Calculated properties

PET-OMAD-S+D3(BJ) (machine-learned potential) run on TiSeS4 (P2/m, No. 10), (100)-plane biaxial strain: -3.6% finished: strain energy per atom = 25.31 meV per atom, mean in-plane normal stress in the tension-positive convention = -6.529 GPa
r²SCAN run on Rb2PdH6 (Fm-3m, No. 225), +1% (001) biaxial strain, out-of-plane dimension fixed finished: strain energy per atom = 0.375 meV per atom, mean in-plane normal stress in the tension-positive convention = 0.340 GPa